Simulation summary

| Compound | Case | Method | Remark | Mean distance from N to 3 Si neighbours (for the defect's N, 64-site cell, one k-point) [Å] |
|---|---|---|---|---|
| c-Si | N-Ni pair (N<sub>Si</sub>–Ni<sub>i</sub>), Cs-symmetric defect, net charge +1 | PBEsol at r2SCAN's lattice | the structure may be metastable in r2SCAN; further local modes may be missing | 1.914 |